Crystal  Symmetry  Case  Functional  Average nearest-neighbor distance ⟨d$_{NN}$⟩ [Å]  Film thickness measured between the outermost atomic centers [Å]  Minimum nearest-neighbour distance [Å]
LaNi$_2$Si$_2$(100) slab  #129  6.1 Å thick film  r²SCAN  2.437  4.316  2.240
TaCo2B4  Immm  (001) surface, 18.5 Å film  r²SCAN  1.930  16.82  1.783
AuSn$_2$Sb(11$\bar{2}$0) slab  #166  4.2 Å thick film  r²SCAN  2.786  3.104  2.745
BaC$_2$ (barium dicarbide)  #15  (010) slab, 9.4 Å thick film  HSE  1.779  7.532  1.251
NdRuAsO(100) slab  #129  4.0 Å thick film  GGA-PBEsol  2.266  2.724  2.186
WAg(100) slab  #67  4.7 Å thick film  r²SCAN  2.685  3.506  2.534
Nb3Mo2Ru  Cmmm  (010) surface, 6.7 Å film  r²SCAN  2.697  4.436  2.635
LaAsS(010) slab  #62  9.8 Å thick film  r²SCAN  2.776  8.017  2.658